Q: What does PET-OMat-S (machine-learned potential) give for Li2FeNiO4 (I-4m2)?
A: The wavenumber of the lowest-lying optical phonon at the Brillouin zone centre (negative if imaginary) is 126.0 cm-1.

Task: estimate the PET-OMAD-S (machine-learned potential) result for Li3PS2Se2 (Fmm2).
Answer: wavenumber of the lowest-lying optical phonon at the Brillouin zone centre (negative if imaginary) 61.99 cm-1

Q: What does PBEsol give for TiMoSi2 (P-6m2)?
A: The wavenumber of the lowest-lying optical phonon at the Brillouin zone centre (negative if imaginary) is 175.8 cm-1.

Q: What does PET-MAD-S 1.6+D3(BJ) (machine-learned potential) give for AsGa₃PSb (P3m1)?
A: The wavenumber of the lowest-lying optical phonon at the Brillouin zone centre (negative if imaginary) is 52.12 cm-1.

Task: estimate the SevenNet-l3i5 (machine-learned potential) result for CdMgO₄Zn₂ (P3m1).
Answer: wavenumber of the lowest-lying optical phonon at the Brillouin zone centre (negative if imaginary) 50.44 cm-1

Task: estimate the PET-OMAD-S (machine-learned potential) result for Al₄CuPt (R3̄m).
Answer: wavenumber of the lowest-lying optical phonon at the Brillouin zone centre (negative if imaginary) 93.06 cm-1

Task: estimate the PBE+D3(BJ) result for S₄TaW (Pmma).
Answer: wavenumber of the lowest-lying optical phonon at the Brillouin zone centre (negative if imaginary) 23.22 cm-1

Q: What does PBEsol give for TaNbC2 (P-6m2)?
A: The wavenumber of the lowest-lying optical phonon at the Brillouin zone centre (negative if imaginary) is 120.1 cm-1.